Computed values

Q: What does LAK on r2SCAN geometries give for a Zn atom (bonded to 3 O and 1 H; to 4 O without the defect; 1.95 Å from the defect) at an O vacancy holding two H (charge +2; as one H on metal and a hydroxyl; the missing O was bonded to 1 Ga and 3 Zn; nearest metals Ga at 1.7 Å, Zn at 2.1 Å, Zn at 2.3 Å, Zn at 2.9 Å and Ga at 3.4 Å) in amorphous GaZnO_x (Ga/Zn = 1/2) (remark: such values missed their lab check; a learned potential made the glass)?
A: The electric quadrupole interaction constant C_Q(⁶⁷Zn) is 39.2 MHz.

Task: estimate the HSE06 on r2SCAN geometries result for a Zn atom (bonded to 4 O; 3.41 Å from the defect) at an O vacancy with one H 2.6 Å away (charge +1; as H on metal; the missing O was bonded to 1 In and 3 Zn; the metals nearest to the vacant site are Zn at 2.4 Å, Zn at 2.6 Å, Zn at 2.7 Å, In at 2.9 Å and Zn at 3.1 Å) in amorphous InZnO_x (In/Zn = 1/5) (remark: such values missed their lab check; a learned potential made the glass; includes a lasting rearrangement of the glass; the sign means little, as η is near 1).
Answer: electric quadrupole interaction constant C_Q(⁶⁷Zn) -16.9 MHz